## hexagonal VPt₃ (P6₃/mmc), ferromagnetic
WC results
net magnetic moment: 0.2 μB per atom
experiment: VPt3 (Cu3Au type, Pm-3m): saturation moment per atom 0.0253 μB (atomically ordered)

## trigonal Eu₂MnH₆ (P3̄m1), same cell size and shape as Eu₂MgH₆
PBEsol+U+SOC results
net magnetic moment: 1.7 μB per atom

## cubic Pt₇Co (Fm3̄m)
mBEEF results
remark: doubtful
net magnetic moment: 0.5 μB per atom

## trigonal VSn₂PtS₈ (P3̄m1), ferromagnetic
DFT-LDA results
net magnetic moment: 0.1 μB per atom

## monoclinic Sc₄Mn₂Fe₂Si₃Ge (Pm), (010) plane strained biaxially by +3%
HSE12 results
net magnetic moment: 1.1 μB per atom

## Cu5O8 (F-43m)
MVS results
remark: doubtful
net magnetic moment: 0.4 μB per atom

## tetragonal MoMnAs (P4/nmm), uniaxial [100] strain of +1.5%
r²SCAN results
net magnetic moment: 0.0 μB per atom

## rhombohedral PuCo₃ (R3̄m), (0001) plane strained biaxially by +0.5%
GGA-PBEsol results
remark: doubtful
net magnetic moment: 0.4 μB per atom

## tetragonal LaCr₂Si₂ (I4/mmm)
GGA-PBEsol results
remark: not the ground state; doubtful
net magnetic moment: 0.8 μB per atom

## tetragonal Ti₅Co₄Ag (P4/mmm), uniaxial [110] strain of +0.5%
r²SCAN results
remark: doubtful
net magnetic moment: 0.5 μB per atom

## monoclinic Mo₂Ir₃Co₃ (Pm)
GGA-PBEsol results
net magnetic moment: 0.1 μB per atom

## tetragonal Pb₂MnNSb (P4/mmm), same cell size and shape as Pb₂CaNSb
SCAN results
net magnetic moment: 1.0 μB per atom

## tetragonal Ir₃Co₄Ni (P4mm), same cell size and shape as Ir₃Co₄Pt
optPBE-vdW results
net magnetic moment: 0.8 μB per atom

## 1T-Gd₂CCl₂ (P3̄m1)
TASK results
net magnetic moment: 2.8 μB per atom

## rhombohedral Y₃VO₆ (R3)
HSE results
net magnetic moment: 0.2 μB per atom

## monoclinic CoCrRhSe₄ (Cm), uud spin arrangement
LDA (VWN) results
net magnetic moment: 0.1 μB per atom